## polar o-HfO2 co-doped with cation-site Nb (3.12%) and anion-site N (1.56%), stress-free, Hf31NbO63N SQS supercell, one configuration
r2SCAN+rVV10 results
cell volume divided by the number of cation sites: 33.06 Å³
avg. polar displacement of anions vs. ideal fluorite lattice sites: 0.285 Å

## polar orthorhombic (Pca21) HfO2 with Si on 6.25% of the cation sites and Ce on 6.25% of the cation sites, stress-free, one quasi-random Hf28Si2Ce2O64 cell
r2SCAN+rVV10 results
cell volume divided by the number of cation sites: 33.63 Å³
avg. polar displacement of anions vs. ideal fluorite lattice sites: 0.233 Å

## ZrO2 in the tetragonal P42/nmc structure with Mg replacing 3.12% of the cations, charge-balanced by vacancies on 1.56% of the O sites, Zr31MgO63 SQS supercell, one configuration, matched to the polar phase's (111) plane at +2% biaxial strain, own lowest-energy orientation
r2SCAN+rVV10 results
remark: the tetragonal cell is distorted, and is tetragonal only on average
cell volume divided by the number of cation sites: 34.16 Å³
(σ_xx + σ_yy)/2 with z along the plane normal, tensile positive: 3.3 GPa

## wurtzite GaN co-doped with Ca (12.5% of cation sites) and Ti (12.5% of cation sites), zero stress, single Ga36Ca6Ti6N48 SQS, lowest-energy unconstrained switching path found, 48 f.u. reversed
r2SCAN+rVV10 results
V/N_cation at the transition state: 24.58 Å³
c/a at the transition state: 1.598
calculated VBM–CBM gap (at the transition state): 1.8 eV

## HfO2:Te (Pca2₁, Te on 12.5% of cation sites), stress-free, Hf28Te4O64 SQS supercell, one configuration
r2SCAN+rVV10 results
cell volume divided by the number of cation sites: 33.78 Å³
avg. polar displacement of anions vs. ideal fluorite lattice sites: 0.264 Å

## HfO2 in the tetragonal P42/nmc structure with Al replacing 6.25% of the cations, charge-balanced by vacancies on 1.56% of the O sites, Hf30Al2O63 SQS supercell, one configuration, matched to the polar phase's (111) plane at +3% biaxial strain, own lowest-energy orientation
r2SCAN+rVV10 results
remark: the tetragonal cell is distorted, and is tetragonal only on average
cell volume divided by the number of cation sites: 33.60 Å³
(σ_xx + σ_yy)/2 with z along the plane normal, tensile positive: 2.7 GPa

## tetragonal (P42/nmc) ZrO2 with Co on 6.25% of the cation sites and compensating vacancies on 3.12% of the O sites, stress-free, one quasi-random Zr30Co2O62 cell
r2SCAN+rVV10 results
cell volume divided by the number of cation sites: 33.32 Å³
spin-only net moment per cell, calculation started from ferromagnetic alignment: 6 μB

## wurtzite AlN co-doped with Ca (16.7% of cation sites) and Hf (16.7% of cation sites), (0001) film, -2% biaxial strain, one Al32Ca8Hf8N48 SQS
r2SCAN+rVV10 results
cell volume divided by the number of cation sites: 23.72 Å³
c/a ratio: 1.622
mean wurtzite internal parameter u: 0.3809
(σ_xx + σ_yy)/2 with z along the plane normal, tensile positive: -6.0 GPa

## Ce:ZrO2 in the antipolar Pbca phase, 6.25 cation% Ce, Zr30Ce2O64 SQS supercell, one configuration, matched to the polar phase's (001) plane at -3% biaxial strain, own lowest-energy orientation
r2SCAN+rVV10 results
cell volume divided by the number of cation sites: 33.71 Å³
(σ_xx + σ_yy)/2 with z along the plane normal, tensile positive: -3.6 GPa

## Hf0.5Zr0.5O2 in the tetragonal P42/nmc structure with Sc replacing 6.25% of the cations, charge-balanced by vacancies on 1.56% of the O sites, stress-free, Hf15Zr15Sc2O63 SQS supercell, one configuration
r2SCAN+rVV10 results
cell volume divided by the number of cation sites: 33.09 Å³

## HfO2 in the tetragonal P42/nmc structure with Ba replacing 3.12% of the cations, charge-balanced by vacancies on 1.56% of the O sites, Hf31BaO63 SQS supercell, one configuration, matched to the polar phase's (111) plane at +3% biaxial strain, own lowest-energy orientation
r2SCAN+rVV10 results
remark: the tetragonal cell is distorted, and is tetragonal only on average
cell volume divided by the number of cation sites: 34.34 Å³
(σ_xx + σ_yy)/2 with z along the plane normal, tensile positive: 3.9 GPa

## wurtzite Al0.67Sc0.33N with Ga on 16.7% of the cation sites, (0001) film at -2% biaxial strain, one quasi-random Al24Sc16Ga8N48 cell, uniform polarization reversal through the layered hexagonal structure
r2SCAN+rVV10 results
V/N_cation at the transition state: 20.90 Å³
c/a at the transition state: 1.467
calculated VBM–CBM gap (at the transition state): 2.1 eV